Simulation summary

- hexagonal ScHfPd4Ga2 in #187, W incorporated on the Hf sublattice, 1-in-4 replacement: HSE ΔE_sub 3.7 eV
- Co2PdNi2 in I4/mmm: r²SCAN DOS near EF (about ±0.2 eV) 0.779 states/eV per atom, spin polarisation near the Fermi level -62.17 %, maximum atom-resolved spin moment 2.055 Bohr magnetons
- hexagonal NaH3PNO3 in #173, Ag incorporated on the Na sublattice, 1-in-6 replacement: HISS (remark: doubtful: the cell isn't fully relaxed) calculated widest DOS gap near the Fermi level EF 6.776 eV, calculated electronic gap between occupied and empty levels 6.776 eV
- tetragonal BaPdSiGe2 in #107, Sn incorporated on the Ge sublattice, 1-in-10 replacement: HSE (remark: doubtful: it includes the strain energy of another functional's geometry) ΔE_sub 0.1 eV
- Mo3VTe8 in Pmm2: v2-sregTM DOS near EF (about ±0.4 eV) 0.376 states/eV per atom, spin polarisation near the Fermi level -12.30 %, maximum atom-resolved spin moment 0.905 Bohr magnetons
- Na4InBr5, (100)-cut slab, approximately 14 Å thick, {310} in cubic notation: HISS calculated minimum direct band gap 3.167 eV
- tetragonal MgFe4Rh5 in #123, (110) surface plane, 4.2 Å thick film: LDA total magnetic moment per atom 1.6 μ_B/atom
- triclinic potassium germanium trichloride in #2, neutral native Ge interstitial, supercell size: 30 atoms: DD-RSH-CAM calculated widest DOS gap near the Fermi level EF 4.151 eV, calculated electronic gap between occupied and empty levels 4.151 eV
- 9R-BaRuO3 in R-3m, N substituting for O (site 1 of 2), 1 in 18: r2SCAN+D3(BJ)-ATM DOS near EF (about ±0.4 eV) 0.493 states/eV per atom
- Li2ZnGeO4 in Pmn21: DD-r2SCANH calculated widest DOS gap near the Fermi level EF 6.820 eV, calculated electronic gap between occupied and empty levels 6.820 eV
- rhombohedral nickel(II) selenide in #166, freestanding sheet, number of layers: 1: rVV10 formation enthalpy -0.1 eV per atom
- orthorhombic Ba2As in #62: HISS DOS near EF (about ±0.4 eV) 0.567 states/eV per atom
- U2N2ICl in P4mm: r²SCAN (remark: doubtful) DOS near EF (about ±0.4 eV) 0.611 states/eV per atom, spin polarisation near the Fermi level 99.84 %
- hexagonal Y2SnC in #194, (10-10) surface plane, 15.5 Å thick film: HSE (remark: doubtful: it includes the strain energy of another functional's geometry) surface energy σ 1.4 J/m²
- tetragonal Ca3Mg2Ag in #123, neutral Mg-on-Ag antisite defect, supercell size: 24 atoms: HSE DOS near EF (about ±0.4 eV) 0.663 states/eV per atom
- Ta5Mo2, (001) film, about 14 Å thick ({310} on the underlying cubic axes), with Nb for the outermost Ta: HSE vacuum work function 3.6 eV